| Formula | Space group | Case | Functional | Density of states within about 0.4 eV of the Fermi energy [states/eV per atom] |
|---|---|---|---|---|
| Sb₈Te₃ | C2/m, no. 12 | neutral N at an interstitial site, 33-atom cell | r2SCAN+D3(BJ) | 0.212 |